rev-vdW-DF2 on r2SCAN+rVV10 geometries run on Sb adatom on a free-standing 1H-MoS₂ monolayer with a V_S2 column vacancy (top and bottom S of the same column missing) (remark: not checked against measurements) finished: barrier to pass through the sheet from where it lands = 3.71 eV
harmonic transition-state theory on RPBE//rev-vdW-DF2 run on the reaction cyclo[C(CCH)CHCHCHCH]* → cyclo[C(CCH)CCHCHCH]* + H* on Al/Ir-terminated IrAl(110) finished: log10 of the forward rate constant in s⁻¹ (200 °C) = 9.1, log10 of the forward rate constant in s⁻¹ (300 °C) = 9.8, log10 of the forward rate constant in s⁻¹ (400 °C) = 10.3, log10 of the backward rate constant in s⁻¹ (300 °C, per site at unit coverages) = 6.8
ωB97M-V//ωB97X-D3(BJ) run on gaseous Ru(Me-amd)2, name: bis(N,N'-dimethylacetamidinato)ruthenium (remark: not checked against measurements) finished: vertical ionization energy = 6.35 eV
HISS run on hexagonal lanthanum oxide (P3̄m1), Zr incorporated on the La sublattice (ZrLa), net spin 1 μB at charge 0 and 0 μB at charge -1 (remark: the host also self-traps holes; such values missed their lab check) finished: vertical emission energy if radiative (hole capture at charge -1) = 4.56 eV